one Al atom on free-standing monolayer GaS with one S vacancy in the upper face was studied in RPBE on r²SCAN+rVV10 geometries (remark: not checked against measurements; a trap on the path costs more to leave; from below, a trap on the path costs more to leave), where its penetration barrier from above, relative to the landing site equals 1.54 eV and its E_b(bottom→top) through the sheet, referenced to the landing site equals 1.42 eV.